β-ZrSi by r2SCAN meta-GGA → longitudinal speed of sound in a polycrystal 7.030 km/s, transverse speed of sound in a polycrystal 4.144 km/s, elastic Debye temperature 525.4 K
NaAu2 (Fd-3m) by MACE-MPA-0 (machine-learned potential) → longitudinal speed of sound in a polycrystal 2.816 km/s, transverse speed of sound in a polycrystal 1.413 km/s, elastic Debye temperature 170.7 K
TiPb2TaO6 (No. 225) by SevenNet-0 (machine-learned potential) → longitudinal speed of sound in a polycrystal 5.408 km/s, transverse speed of sound in a polycrystal 2.796 km/s, elastic Debye temperature 394.5 K
C15 ZrZn2 by PET-OMat-S (machine-learned potential) → longitudinal speed of sound in a polycrystal 4.906 km/s, transverse speed of sound in a polycrystal 2.765 km/s, elastic Debye temperature 356.5 K [observed: Debye temperature 327 K (cubic Laves phase, MgCu2 type, polycrystal, calorimetric, at 0 K, zero field)]
TaNb (No. 221), 4 GPa by PET-OMat-S (machine-learned potential) → longitudinal speed of sound in a polycrystal 4.163 km/s, transverse speed of sound in a polycrystal 1.279 km/s, elastic Debye temperature 165.9 K [observed: Nb0.5Ta0.5 (alloy, Im-3m) at ambient pressure: Debye temperature 261 K]
SrCdHf2O6 (Fm-3m) by DFT (PBEsol) → longitudinal speed of sound in a polycrystal 6.094 km/s, transverse speed of sound in a polycrystal 3.344 km/s, elastic Debye temperature 465.6 K
TiTaFe2 (No. 225) by EAM (force field) → longitudinal speed of sound in a polycrystal 4.854 km/s, transverse speed of sound in a polycrystal 2.342 km/s, elastic Debye temperature 326.8 K
Al2NP (No. 46) by PET-OMat-S (machine-learned potential) → longitudinal speed of sound in a polycrystal 8.447 km/s, transverse speed of sound in a polycrystal 4.764 km/s, elastic Debye temperature 636.5 K